DFT results

Crystal	Symmetry	System	Functional	Remark	Isotropic ²⁷Al hyperfine coupling a [MHz]	Axial ²⁷Al hyperfine coupling b (A∥ = a + 2b) [MHz]
wurtzite AlN	P63mc	S on N's site next to a vacancy of Al, charge 0, spin 1, about Cs symmetry, nucleus: Al with 4 N at 1.87 to 1.89 Å, 1.88 Å from the atom with the most spin, mean of 2 alike	r²SCAN on HSE06 geometries	the isotropic part lacks core polarization	-14.6	0.51
alpha-aluminium oxide	R-3c	zirconium–zinc complex (Zr$_{Al}$–Zn$_{Al}$), charge +1, spin 1/2, about C1 symmetry, nucleus: Al with 6 O at 1.85 to 1.96 Å, 1.93 Å from the atom with the most spin	r²SCAN on HSE06 geometries	the isotropic part lacks core polarization	-13.4	0.63